Calculated properties

| crystal | space group | functional | remark | result |
|---|---|---|---|---|
| NH$_{4}$PO$_{3}$ | #19 | HSE06 | - | calculated band gap E$_{g}$ 7.39 eV |
| SnTi$_{4}$SiC$_{2}$ | #187 | r2SCAN | - | reflectance at a wavelength of 450 nm 47 %; reflectance at a wavelength of 550 nm 49 %; reflectance at a wavelength of 633 nm 46 %; reflectance at a wavelength of 650 nm 46 % |
| intermetallic Ba$_{2}$Rh$_{2}$Zn | #71 | r2SCAN | - | Im ε$_{inter}$ at ħω = 3 eV 16; Im ε$_{inter}$ at ħω = 5 eV 4.5 |
| barium calcium bismuth oxide BaCaBi$_{4}$O$_{8}$ | #160 | r²SCAN shifted to the HSE06 gap | - | RI at 589 nm (polarization ⊥ c) 2.44; refractive index at 589 nm for light polarized along c 2.49 |
| Ba2N2Te | C2/m | r²SCAN+rVV10 | - | V/N 27.6 Å³/atom |
| calcium nickel ruthenium germanide Ca$_{2}$Ni$_{3}$RuGe$_{4}$ | #115 | r2SCAN | metallic, and in good metals electrons carry most of the heat | Pugh's ductility index (B/G) 2.09; longitudinal elastic wave velocity (v$_{l}$) 5.35 km/s; sound velocity v$_{T}$ (shear mode) 2.89 km/s; average sound velocity 3.23 km/s; Debye temperature (Θ$_{D}$) 378 K; κ$_{ph}$,min 0.96 W m-1 K-1 |
| hafnium zirconium indium carbide HfZr$_{2}$InC | #123 | r2SCAN | - | elastic shear modulus 81.2 GPa; modulus of elasticity in tension 205 GPa; ν 0.26; ρ 8.63 g/cm³; bulk modulus −V(∂P/∂V) 143 GPa; universal anisotropy index A^U 0.17 |
| intermetallic LaFeAl$_{4}$ | #51 | r2SCAN | - | shortest Fe–Al distance 2.33 Å; shortest La–Fe distance 3.05 Å |